{"formula": "bare Ru(0001) versus amorphous SiO2 with 4.1 OH per nm²", "case": "initial uptake of dicobalt hexacarbonyl tert-butylacetylene with no inhibitor, precursor at 10 Pa", "xc": "transition-state theory on r²SCAN+rVV10 (no better than guessing on published processes)", "remark": "this method missed its lab check on sticking probabilities; first steps on ideal surfaces, not a film's selectivity; one patch of a glass that a learned potential made; the slab has a lower form; this approach missed its lab check on selectivity; uptake on Ru(0001) may be too high; uptake on SiO2 may be too low", "log10 of the uptake rate ratio of Ru(0001) to SiO₂ at 350 °C": 11.4}
{"formula": "manganese–cadmium neutral-atom pair in isolation", "case": "zero of energy at infinitely separated atoms, lowest electronic state obtained", "xc": "scalar-relativistic PBE0", "remark": "not checked against measurements", "E_int at R = 2.2 Å [eV]": 1.713, "E_int at R = 2.4 Å [eV]": 0.798, "E_int at R = 2.6 Å [eV]": 0.320, "E_int at R = 2.8 Å [eV]": 0.078, "E_int at R = 3 Å [eV]": -0.037}
{"formula": "elementary step CCHCHCC* → CHCHCC* + C* on IrAl(110) with mixed Al/Ir termination", "xc": "r²SCAN+rVV10//rev-vdW-DF2", "remark": "the same calculation in rev-vdW-DF2 missed its lab check; the barrier may be too low, as DFT didn't follow the whole path", "activation barrier relative to the adsorbed reactant [eV]": 1.82}
{"formula": "the aqueous cleavage of the Si-H bond of SiH(SiH3)2-H (a cluster model of silicon) by water (helped by HF)", "case": "3 further explicit waters, etchant at 1 mol/L, associative path", "xc": "ωB97M-V/SMD//B3LYP-D4", "remark": "this method missed its lab check; in ωB97M-V/SMD it lies below a neighboring minimum, so is no barrier from that side", "Gibbs energy change from the separated reactants to transition state 2 (Si–H bond scission accompanied by hydrogen transfer) at 25 °C [kJ mol⁻¹]": 122.1}
{"formula": "perovskite compound PbZrO₃", "case": "space group R3c, zero stress, pseudocubic axes with a ≤ b ≤ c", "xc": "DFT-PBEsol", "remark": "not checked against measurements", "polar displacement parallel to a averaged over zirconium sites [Å]": 0.123, "avg. Zr polar shift ∥ b [Å]": 0.123, "mean polar off-centring of zirconium along the c axis [Å]": 0.123}
{"formula": "zinc-blende aluminium phosphide", "case": "Cr_Al defect", "xc": "DFT-HSE06", "Cr–P nearest-neighbour bond length for charge +1 [Å]": 2.34, "displacement of Cr from the lattice site in charge state +1 [Å]": 0.06, "Cr–P nearest-neighbour bond length for charge 0 [Å]": 2.38, "displacement of Cr from the lattice site in charge state 0 [Å]": 0.07, "Cr–P nearest-neighbour bond length for charge -1 [Å]": 2.40, "displacement of Cr from the lattice site in charge state -1 [Å]": 0.01}
{"formula": "an O vacancy in a stack of amorphous SiO2 between TaN(001) electrodes with 4.0 more O per nm²", "case": "2.0 Å from the electrode's outer plane at interface 2, at a site bonded to 1 Si + 1 Ta, 8.0×10¹³ per cm²", "xc": "LAK", "remark": "one site in one model", "number of electrons transferred from the defect to the electrode (Bader)": 0.26}
{"formula": "amorphous oxide of In and Zn in the atomic ratio 1:1", "case": "O atom (bonded to 1 In and 3 Zn; 2.59 Å from the defect) at an O vacancy holding one H (charge +1; as H on metal; the missing O was bonded to 1 In and 3 Zn; nearest metals Zn at 1.7 Å, In at 2.2 Å, Zn at 2.4 Å, Zn at 2.5 Å and In at 3.3 Å)", "xc": "DFT-r2SCAN", "remark": "such values missed their lab check; a learned potential made the glass", "¹⁷O NMR quadrupolar coupling parameter C_Q [MHz]": -3.55, "EFG asymmetry parameter η": 0.24}